DFT results

a collision-limit estimate on CCSD(T)//PBE0-D3(BJ) gives the gas-phase reaction SiH3(OMe) → SiH2(OMe) + H (remark: not checked against measurements) a log10 of an upper bound on the high-pressure rate constant in s⁻¹ at 200 °C of -25.8, a log10 of an upper bound on the high-pressure rate constant in s⁻¹ at 300 °C of -18.3 and a log10 of an upper bound on the high-pressure rate constant in s⁻¹ at 400 °C of -13.0. a collision-limit estimate on CCSD(T)//PBE0-D3(BJ) predicts that the gas-phase reaction Ru(C2Me2)(CO)4 → Ru(C2Me2)(CO)3 + CO (C2Me2: 2-butyne) (remark: not checked against measurements) has a log10 of an upper bound on the high-pressure rate constant in s⁻¹ at 200 °C of 8.5, a log10 of an upper bound on the high-pressure rate constant in s⁻¹ at 300 °C of 10.2 and a log10 of an upper bound on the high-pressure rate constant in s⁻¹ at 400 °C of 11.3. a collision-limit estimate on PBE0-D3(BJ) gives the gas-phase reaction SnF3(OH) → SnF3 + OH (remark: not checked against measurements) a log10 of an upper bound on the high-pressure rate constant in s⁻¹ at 200 °C of -20.5, a log10 of an upper bound on the high-pressure rate constant in s⁻¹ at 300 °C of -13.9 and a log10 of an upper bound on the high-pressure rate constant in s⁻¹ at 400 °C of -9.2. a collision-limit estimate on CCSD(T)//PBE0-D3(BJ) predicts that the gas-phase reaction SbMe2(OiPr) → SbMe2 + OiPr (remark: not checked against measurements) has a log10 of an upper bound on the high-pressure rate constant in s⁻¹ at 200 °C of -14.4, a log10 of an upper bound on the high-pressure rate constant in s⁻¹ at 300 °C of -8.5 and a log10 of an upper bound on the high-pressure rate constant in s⁻¹ at 400 °C of -4.4. a collision-limit estimate on ωB97M-V//PBE0-D3(BJ) gives the gas-phase reaction PMe2 → PMe + Me (remark: not checked against measurements) a log10 of an upper bound on the high-pressure rate constant in s⁻¹ at 200 °C of -14.5, a log10 of an upper bound on the high-pressure rate constant in s⁻¹ at 300 °C of -8.9 and a log10 of an upper bound on the high-pressure rate constant in s⁻¹ at 400 °C of -5.0. a collision-limit estimate on PBE0-D3(BJ) predicts that the gas-phase reaction GeCl3Br → GeCl3 + Br (remark: not checked against measurements) has a log10 of an upper bound on the high-pressure rate constant in s⁻¹ at 200 °C of -16.5, a log10 of an upper bound on the high-pressure rate constant in s⁻¹ at 300 °C of -10.7 and a log10 of an upper bound on the high-pressure rate constant in s⁻¹ at 400 °C of -6.6. a collision-limit estimate on r²SCAN-D4//PBE0-D3(BJ) predicts that the gas-phase reaction AgCl(NMe3) → AgCl + NMe3 (remark: not checked against measurements) has a log10 of an upper bound on the high-pressure rate constant in s⁻¹ at 200 °C of 2.3, a log10 of an upper bound on the high-pressure rate constant in s⁻¹ at 300 °C of 5.0 and a log10 of an upper bound on the high-pressure rate constant in s⁻¹ at 400 °C of 6.9. a collision-limit estimate on CCSD(T)//PBE0-D3(BJ) gives the gas-phase reaction ScCp2(tBu) → ScCp2 + tBu (remark: not checked against measurements) a log10 of an upper bound on the high-pressure rate constant in s⁻¹ at 200 °C of -3.3, a log10 of an upper bound on the high-pressure rate constant in s⁻¹ at 300 °C of 0.9 and a log10 of an upper bound on the high-pressure rate constant in s⁻¹ at 400 °C of 3.8. a collision-limit estimate on r²SCAN-D4//PBE0-D3(BJ) gives the gas-phase reaction InH2(NH2) → InH2 + NH2 (remark: not checked against measurements) a log10 of an upper bound on the high-pressure rate constant in s⁻¹ at 200 °C of -16.0, a log10 of an upper bound on the high-pressure rate constant in s⁻¹ at 300 °C of -10.2 and a log10 of an upper bound on the high-pressure rate constant in s⁻¹ at 400 °C of -6.1. a collision-limit estimate on CCSD(T)//PBE0-D3(BJ) gives the gas-phase reaction Ru(CO)4(CNMe) → Ru(CO)3(CNMe) + CO (CNMe: methyl isocyanide) (remark: not checked against measurements) a log10 of an upper bound on the high-pressure rate constant in s⁻¹ at 200 °C of 4.9, a log10 of an upper bound on the high-pressure rate constant in s⁻¹ at 300 °C of 7.3 and a log10 of an upper bound on the high-pressure rate constant in s⁻¹ at 400 °C of 8.9. a collision-limit estimate on PBE0-D3(BJ) predicts that the gas-phase reaction Si(tBu)(OMe)3 → Si(OMe)3 + tBu (remark: not checked against measurements) has a log10 of an upper bound on the high-pressure rate constant in s⁻¹ at 200 °C of -17.0, a log10 of an upper bound on the high-pressure rate constant in s⁻¹ at 300 °C of -10.5 and a log10 of an upper bound on the high-pressure rate constant in s⁻¹ at 400 °C of -5.9. a collision-limit estimate on ωB97M(2)//PBE0-D3(BJ) gives the gas-phase reaction BCl2(OH) → BCl(OH) + Cl (remark: not checked against measurements) a log10 of an upper bound on the high-pressure rate constant in s⁻¹ at 200 °C of -38.5, a log10 of an upper bound on the high-pressure rate constant in s⁻¹ at 300 °C of -28.8 and a log10 of an upper bound on the high-pressure rate constant in s⁻¹ at 400 °C of -22.0.